First-principles data

Compound  Case  Theory  Remark  Result
clean (100) surface of copper  Mo atom (bonded to 2 O and 2 Cl, and to Cu of the surface) of intact adsorbed MoO2Cl2, surface concentration Γ = 0.99 nm⁻²  PBEsol ΔSCF on r2SCAN+rVV10 geometries  not checked against measurements; at best metastable, as a reacted form is lower; less sure for a transition metal in a compound  core-level Mo 3d5/2 binding-energy shift (relative to Mo bonded to 2 O and 2 Cl in gaseous MoO2Cl2, after adding the adsorbate-free surface's work function) -4.97 eV
clean (010) surface of β-Ga2O3  Mo atom (in ClMoO2; bonded to 2 O and Cl, and to 2 O of the surface) of reacted MoO2Cl2 (split into ClMoO2 (on Ga and O) and Cl (on Ga)), surface concentration Γ = 0.73 nm⁻²  PBEsol ΔSCF on r2SCAN+rVV10 geometries  not checked against measurements; the surface is metastable, as it has a lower form; other products may be lower; less sure, as electrons probably drifted into a level that the hole pulls down; less sure for a transition metal in a compound  core-level Mo 3d5/2 binding-energy shift (relative to Mo bonded to 2 O and 2 Cl in gaseous MoO2Cl2) -1.31 eV
amorphous HfO2 with 6.7 F per nm²  Mo atom (bonded to 6 F, and to O of the surface) of intact adsorbed MoF6, coverage 0.84 per nm²  HSE06 ΔSCF on r2SCAN+rVV10 geometries  not checked against measurements; one small patch, and a learned potential made the glass; the surface is metastable, as it has a lower form; a bond of the surface opens; less sure, as electrons probably drifted into a level that the hole pulls down; less sure for a transition metal in a compound  core-level Mo 3d5/2 binding-energy shift (relative to Mo bonded to 6 F in gaseous MoF6) -3.57 eV